According to HSE06, PbSbO2F [No. 11] has a formation enthalpy of -1.56 eV/atom.
At the r2SCAN level, Mg4NaPAs2 [No. 123] shows a formation enthalpy of -0.70 eV/atom.
At the AM05 level, TiHfPb2Se6 [No. 2] (remark: doubtful: it includes the strain energy of another functional's geometry) shows a formation enthalpy of -0.82 eV/atom.
According to rVV10, Nb2TaS2Se4 [No. 156] has a formation enthalpy of -0.88 eV/atom.
At the r2SCAN+D3(BJ) level, TiHf2S2Se4 [No. 156] shows a formation enthalpy of -1.57 eV/atom.
At the LDA level, CdMgZn3STe4 [Cm] (remark: doubtful: it includes the strain energy of another functional's geometry) shows a formation enthalpy of -0.54 eV/atom.
According to PBEsol, PtIrW2 [No. 123] has a formation enthalpy of -0.26 eV/atom.
At the LDA level, Co2BaSi2 [No. 139] (remark: doubtful: it includes the strain energy of another functional's geometry) shows a formation enthalpy of -0.56 eV/atom.